DFT results

r²SCAN+rVV10 gives a HfAgRbTe3(2 1 0) slab in No. 11 a surface energy σ of 0.4 J m⁻².

DFT (r2SCAN) gives AlNi4Dy in No. 65 a heat of formation of -0.5 eV per atom.

the study of adsorption in HSE06+D4 (starting from r²SCAN's structures) predicts that a double perovskite TiNiLa2O6(0 1 0) slab has a HSE06+D4 adsorption energy of hydrogen of -0.28 eV.

DFT (r2SCAN) gives a chalcopyrite AlAgSe2(1 1 0) slab an ionization energy of 6.1 eV.

DFT (r2SCAN) predicts that an AlTi2HfN(0 1 0) slab in No. 63 (remark: on (010), next to Hf and Ti) has a final-state energy for H2O dissociation onto adjacent sites (r2SCAN) of -3.66 eV.

r²SCAN+rVV10 gives Ga2Sc4N in No. 139 a bulk modulus B0 of 95 GPa.

r²SCAN, against HSE06's band edges gives the H interstitial in B4C in No. 8 an EC − ED of 1.45 eV, a min(ET − EV, EC − ET) for the deepest defect level of 1.45 eV, an acceptor level position above Ev of 2.35 eV and a ΔE_form(H_i, q = +1) at the VBM of 0.52 eV.

DFT (r2SCAN) predicts that Bi3Ba5O in No. 140 has an average volume per atom of 39 Å3/atom.

DFT (r2SCAN) predicts that ZrHfN2 in No. 123 has a density of 10.46 g/cc, an energy relative to competing phases of 64 meV/atom, a cohesive energy (E_coh) of 7.31 eV per atom and a total density of states (TDOS) at EF of 0.31 per eV per atom.

r²SCAN+U gives Ni2LiO4 in No. 74 a modulus of rigidity of 68 GPa and a Young's modulus (Y) of 177 GPa.

r²SCAN+rVV10 gives RhIn24As7Se24 in No. 8 an average volume per atom of 29 Å3/atom.

DFT (r2SCAN) predicts that Ag16Cu8IrO4(PO4)7 in P1 has a magnetization M of 0.0 μB per atom.

DFT (r2SCAN) gives ThRb4O4 in No. 12 a density of 5.11 g/cc, an energy relative to competing phases of 15 meV/atom and a cohesive energy (E_coh) of 4.41 eV per atom.

DFT (r2SCAN) predicts that the (001) surface of Cu2NiO3 in Pmmn has a r²SCAN ΔE_ads(H) of -0.22 eV.

DFT (r2SCAN) predicts that Fe5SiB2 in No. 140 has an average volume per atom of 10 Å3/atom.

the study of adsorption in HSE06 (starting from r²SCAN's structures) predicts that a ZrMg4(4 0 -1) slab in No. 12 has a HSE06-calculated hydrogen adsorption energy ΔE_H of -0.62 eV, a HSE06-calculated sulfur adsorption energy ΔE_S of -2.59 eV and a HSE06 adsorption energy of H relative to that of S of 1.98 eV.